First-principles data

formula & symmetry & case & functional & remark & result \\
\hline
Ba$_3$RuN$_3$(0001) surface & P6$_3$/m & film thickness 5.5 Å & HISS & - & calculated band gap 0.00 eV \\
MgBi2O6 & P42/mnm & Zn substituting for Mg, 1 in 4 & PBEsol & - & calculated gap between filled and empty levels 0.000 eV \\
SrBeSbH(11-20) surface & P3m1 & film thickness 12.6 Å & PET-OMat-S (machine-learned potential) & - & surface energy 0.63 J/m² \\
BaRuSbO6 & P312 & neutral Ru interstitial, 27-atom cell, from the pure elements & PBEsol & - & formation energy 2.19 eV \\
TiRu2NiAl2 & P4mm & Sn substituting for Al (next to 5 Al, 4 Ni, 4 Ru and 1 Ti), 1 in 8 & BEEF-vdW & doubtful: it includes the strain energy of another functional's geometry & substitution energy 1.25 eV \\
Cd2Sn2PSb3 & C2 & Bi substituting for Cd, 12.5% Bi & r2SCAN & - & calculated gap between filled and empty levels 0.000 eV \\
PdAuIn$_4$(101) surface & P4/mmm & film thickness 11.1 Å & HISS & - & calculated band gap 0.00 eV \\
Sr$_2$RuPt$_3$Ge$_4$ & P-4m2 & neutral platinum interstitial, 30 atoms/cell & rev-vdW-DF2 & - & density of states within about 0.4 eV of the Fermi level 0.402 states/eV per atom \\
Hf$_2$PSe$_2$ & R-3m & niobium incorporated on the hafnium sublattice, site fraction 1/14 & r2SCAN & doubtful: it includes the strain energy of another functional's geometry & substitution energy 1.22 eV \\
PdAu3Sn6 & P3m1 & (11-20) surface, 6.8 Å film & HSE06 & doubtful: it includes the strain energy of another functional's geometry & surface energy 0.59 J/m² \\
Hf$_4$InC$_2$Sb(11-20) surface & P-6m2 & film thickness 5.0 Å & LDA & - & work function 3.79 eV \\
MoWRe2S4Te4 & Cm & - & SOGGA11 & doubtful: it includes the strain energy of another functional's geometry & formation energy -0.33 eV per atom \\
tetragonal AgInSe$_2$ & - & iridium incorporated on the silver sublattice, site fraction 1/8 & SCAN+rVV10 & doubtful: it includes the strain energy of another functional's geometry & substitution energy 2.76 eV \\
LaPt$_2$SnP(110) surface & P4/nmm & film thickness 6.7 Å & PBEsol & - & work function 3.96 eV \\
NbSn$_2$S$_6$ & C2/m & - & r²SCAN+D3(BJ) & - & density of states within about 0.4 eV of the Fermi level 0.264 states/eV per atom \\
ordered Cd$_{0.5}$Zn$_{0.5}$Se & Pmn2$_1$ & neutral cadmium-site vacancy, 32 atoms/cell & PBEsol & doubtful & net spin moment of the cell 0.149 μB; largest spin moment on one atom 0.015 μB \\